Computed values

Crystal & Symmetry & Case & Method & Remark & Result & experimental value \\
\hline
ZrCl4 & P2/c & +1.5% shear strain between [010] and [001] & PBE+D3(BJ) & doubtful & hole effective mass (harmonic mean over directions) 1.855 mₑ & - \\
tetragonal CsNa2CuSe2 & P4mm & - & DFT (LDA) & - & hole effective mass (harmonic mean over directions) 0.971 mₑ & - \\
KIn2Cl3 & Immm & - & DFT (r2SCAN) & doubtful & hole effective mass (harmonic mean over directions) 0.679 mₑ & - \\
β-SiC & - & uniaxial ε_[110] = +1.5%, ε_⊥ = 0 & DFT (PBEsol) & - & hole effective mass (harmonic mean over directions) 0.490 mₑ; energy relative to the unstrained structure 3.435 meV per atom; uniaxial stress σ (positive in tension) 7.308 GPa & unstrained SiC (3C, F-43m): hole mass = 0.45 m_e \\
monoclinic Ga3AlN4 & Pm & - & optB86b-vdW & - & hole effective mass (harmonic mean over directions) 0.603 mₑ & - \\
Rb4ZnHgCl8 & Pm & - & DFT (PBEsol) & doubtful & hole effective mass (harmonic mean over directions) 1.309 mₑ & - \\
orthorhombic ZnSnO2 & Imma & - & DFT (LDA) & doubtful & hole effective mass (harmonic mean over directions) 1.025 mₑ & - \\
tetragonal K2PdCl4 & P4/mmm & (100) biaxial strain, ε = +3.6% & DFT (r2SCAN) & doubtful & hole effective mass (harmonic mean over directions) 3.077 mₑ & - \\
orthorhombic YScAlN3 & Imm2 & (001)-plane biaxial strain: +3.6%, cell clamped out of plane & DFT (r2SCAN) & - & hole effective mass (harmonic mean over directions) 0.463 mₑ; energy relative to the unstrained structure 41.52 meV per atom; avg. in-plane stress (+ = tension) 15.05 GPa & - \\
Mg2Zn2S3Se & Amm2 & -2% biaxial strain in the (100) plane & DFT (PBE) & - & hole effective mass (harmonic mean over directions) 0.534 mₑ; energy relative to the unstrained structure 6.434 meV per atom; avg. in-plane stress (+ = tension) -2.215 GPa & - \\
tetragonal PbTi2SnO6 & P4/mmm & pressure: 1.5 GPa & DFT (r2SCAN) & - & hole effective mass (harmonic mean over directions) 0.423 mₑ & - \\
CdZnS2 & P-4m2 & - & DFT (PBE) & - & hole effective mass (harmonic mean over directions) 0.326 mₑ & - \\